Calculated properties

Task: estimate the PBEsol+D3(BJ) result for RbNaLi₂Se₂ in P4mm (constrained to the RbNaLi₂S₂ lattice).
Answer: computed lowest direct bandgap 2.063 eV

Task: estimate the DD-r²SCANH result for beryllia in P6₃/m (pressure: 6 GPa).
Answer: computed lowest direct bandgap 10.52 eV
Experiment gives BeO (P63mc) at ambient pressure a band gap of 10.59 eV (ground-state structure, not zinc-blende).